Calculated properties

Calculations on alpha-BiLi with r2SCAN yield a resistivity at 300 K of 12.4 μΩ cm.

Calculations on InCu2Pd5 (P4/mmm, no. 123) with r2SCAN yield a resistivity at 300 K of 6.7 μΩ cm.

With r2SCAN, we obtain for PtLi2H2 (I4/mmm, no. 139) a resistivity at 300 K of 9.2 μΩ cm.

With r2SCAN, we obtain for AlOs2Si (Fm-3m, no. 225) a resistivity at 300 K of 8.3 μΩ cm.

Calculations on Sn3Zr6HfB8 (P-6m2, no. 187) with r2SCAN yield a resistivity at 300 K of 10.3 μΩ cm.

Calculations on RhPdBa2N2 (Pmmm, no. 47) with r2SCAN yield a resistivity at 300 K of 7.5 μΩ cm.

With PBEsol, we obtain for L12 Rh3Th a resistivity at 300 K of 11.5 μΩ cm. As measured, it has a resistivity of 33.1 μΩ cm (AuCu3 type, polycrystal, 300 K, residual resistivity subtracted; about 2% off stoichiometry, Rh-poor).

With PBEsol, we obtain for LaOsN2 (P4/mmm) a resistivity at 300 K of 10.3 μΩ cm.

With PBEsol, we obtain for Rh2Lu Laves phase a resistivity at 300 K of 27.0 μΩ cm.

With PBEsol, we obtain for cubic Laves phase Pt2Y a resistivity at 300 K of 53.7 μΩ cm.

With r2SCAN, we obtain for Sn2Ir (Fm-3m, no. 225) a resistivity at 300 K of 15.2 μΩ cm.

With PBEsol, we obtain for ZnNiCaGe2 (I-4m2, no. 119) a resistivity at 300 K of 16.9 μΩ cm.